- TaN(001)/a-HfO2/TaN(001) stack with 4.8 extra O atoms per nm², O on N's site (0.9 Å outside the electrode's outer plane; nearest its centre are O at 0.0 Å, Hf at 2.1 Å and Ta at 2.2 Å) in a stack: PBEsol on r²SCAN geometries (remark: atoms' shifts narrowly missed their lab check; one small model of the interface; the stack has a lower, rebuilt form) defect-induced initial-state ΔEB(Ta 4f) for one atom at a distance of 2.6 Å from the defect center -0.08 eV, defect-induced initial-state ΔEB(N 1s) for one atom at a distance of 2.9 Å from the defect center 0.01 eV, defect-induced initial-state ΔEB(Ta 4f) for one atom at a distance of 3.0 Å from the defect center -0.27 eV, defect-induced initial-state ΔEB(O 1s) for one atom at a distance of 3.2 Å from the defect center 0.11 eV, defect-induced initial-state ΔEB(N 1s) for one atom at a distance of 3.2 Å from the defect center -0.11 eV, average initial-state N 1s BE shift due to the defect for 2 atoms 3.4 Å from its center 0.03 eV